Computed values

amorphous InGaZnO4, Ga atom (neighbours O at 1.86, 1.89, 1.94, 2.07 and 2.08 Å; nearest metal Ga at 3.05 Å; 2.65 Å from the defect) at interstitial H (charge +1; as a hydroxyl; nearest metals Ga at 2.4 Å, Ga at 2.7 Å, Zn at 2.7 Å, Ga at 2.8 Å and Ga at 3.2 Å) by LAK on r2SCAN geometries (remark: such values missed their lab check; a learned potential made the glass; includes a lasting rearrangement of the glass; the sign means little, as η is near 1) → quadrupole interaction constant C_Q of the ⁷¹Ga nucleus 30.7 MHz, EFG asymmetry parameter η 0.93